## bond scission of adsorbed HCOO that gives CO2* and H* on ruthenium (0001)
RPBE//rev-vdW-DF2 results
remark: not checked against measurements
reaction energy relative to isolated adsorbed species, without coadsorbate interactions: 0.35 eV

## superlattice of alternating (001) layers of perovskite SrTiO3 and LaAlO3, 2 and 2 cation planes in turn, stress-free, space group P4bm, pseudocubic axes a ≤ b
DFT-PBEsol results
remark: the same calculation in PBEsol on the r2SCAN+rVV10 structure missed its lab check; its symmetry isn't settled
ion-clamped dielectric constant in the a direction: 5.43
ε_∞ along b: 5.43
high-frequency relative permittivity parallel to the c axis: 5.21

## amorphous InGaZnO4 with a low mass density of 4.75 g cm⁻³, O atom (bonded to 1 In and 2 Zn; 3.04 Å from the defect) at interstitial H (charge -1; as a hydroxyl; nearest metals Zn at 2.4 Å, In at 2.6 Å, In at 2.6 Å, In at 2.9 Å and Zn at 3.2 Å)
HSE06 on r2SCAN geometries results
remark: such values missed their lab check; a learned potential made the glass; it may ionize in a larger cell; metals trap two of the electrons, and in HSE06 such forms are almost never as stable as charge +1
¹⁷O quadrupolar coupling constant C_Q: 4.57 MHz

## TiNCl3* → TiNCl2* + Cl* on N/Ti-terminated TiN(100)
r2SCAN+rVV10//rev-vdW-DF2 results
remark: the same calculation in rev-vdW-DF2 missed its lab check
transition-state energy relative to the adsorbed reactant: 0.72 eV

## SiH3SiH2 adsorbed on Si-terminated ZrSi2(021) (axes c < a < b)
rev-vdW-DF2 results
shortest Si-Si bond length at the adsorbate/surface interface: 2.33 Å
shortest Si-Zr distance (adsorbate Si, surface Zr): 2.93 Å
shortest H-Zr distance (adsorbate H, surface Zr): 2.09 Å
maximum Si–H bond distance in the adsorbate: 1.57 Å
d(Si–Si) in the adsorbate: 2.37 Å

## Fe-doped m-Hf0.5Zr0.5O2 (P21/c), 18.8 cat% Fe, with 4.69% compensating O vacancies, stress-free, one quasi-random Hf13Zr13Fe6O61 cell
r2SCAN+rVV10 results
remark: an electronic state is unsure
effective coordination number around Fe: 5.0
mean bond length around Fe: 1.998 Å
effective coordination number around Hf: 6.4
mean bond length around Hf: 2.109 Å
effective coordination number around Zr: 6.6
mean bond length around Zr: 2.135 Å

## GaAs (space group F-43m, #216), As on Ga's site at the As core of the 30° Shockley partial, Burgers vector 1/6⟨112⟩, line along ⟨110⟩, glide plane (111), core structure: glide set, with its core atoms paired along the line, one defect per 16.0 Å of line
DFT (r2SCAN) results
remark: this method missed its lab check in Si
segregation energy from the bulk (charge state +1) to the dislocation core (charge state 0), Fermi level at mid-gap, sign chosen so that positive means attraction: 0.84 eV
dislocation binding energy of the defect with charge 0, positive if attractive: 0.97 eV

## SiH2Cl2 adsorbed on germanium (100)-(2×1) terminated with one Cl per dimer atom, coverage 0.78 per nm², intact
ωB97M-V//r2SCAN+rVV10 results
remark: not checked against measurements
ΔE_ads (negative means binding): -0.30 eV

## H-terminated Si(100)-(2×1) (one H per dimer atom), band of the Si-Si stretch of Si bonded to C, two O and Si (mixed with the motion of the slab's own bonds; one mode per cell) at the reacting site after the step Si-H* + Si(nPr)(OMe)3 → Si-Si(nPr)(OMe)2* + MeOH, 1.2 nm² cell
DFT-PBEsol results
remark: the product may have lower forms
d_avg of the bonds involved in the stretching mode: 2.364 Å

## α-cristobalite SiO2(101) surface with 4.9 single silanol groups per nm², O atom (in Cl3GaHHfO2; bonded to Ga and Hf) of the adsorbed product of the step Ga-O-H* + HfCl4 → Ga-O-HfCl3* + HCl (earlier: GaMe3 binds at O-H and loses Me as CH4, then H2O replaces the grafted group's Me with OH, releasing CH4 (twice)), coverage 0.61 per nm²
PBEsol ΔSCF on r2SCAN+rVV10 geometries results
remark: not checked against measurements; the product may have lower forms
XPS chemical shift of O 1s vs. O bonded to 2 H in H2O(g): -3.28 eV

## an isolated pair of neutral Ru and I atoms, lowest electronic state found, classical scattering by the repulsive part of the potential, by centre-of-mass energy
scalar-relativistic MP2 results
remark: not checked against measurements
σ_m at 100 eV: 5.39 Å²
σ_m at 300 eV: 3.52 Å²
σ_m at 1000 eV: 1.96 Å²
σ_m at 3000 eV: 1.07 Å²

## amorphous phase of In-Ga-Zn-O with 5:1:3 cation stoichiometry, In atom (bonded to 5 O; to 6 O without the defect; 2.49 Å from the defect) at an O vacancy (charge 0; the missing O was bonded to 2 In, 1 Ga and 1 Zn; nearest metals Ga at 1.7 Å, Zn at 1.7 Å, In at 2.5 Å, In at 3.0 Å and Ga at 3.5 Å)
HSE06 on r2SCAN geometries results
remark: such values missed their lab check, which had only other elements; a learned potential made the glass
¹¹⁵In NMR quadrupolar coupling parameter C_Q: -161 MHz